Crystal  Space group  Theory  Shear modulus [GPa]  Young's modulus [GPa]
hexagonal NiPdGe  P-62m  DFT (r2SCAN)  52  142
CsCl-type RuSi  Pm-3m  r2SCAN+rVV10  126  331
paraelectric barium aluminate  -  DFT (r2SCAN)  40  105
orthorhombic Sr4GeTe2  Pbam  r2SCAN+rVV10  17  42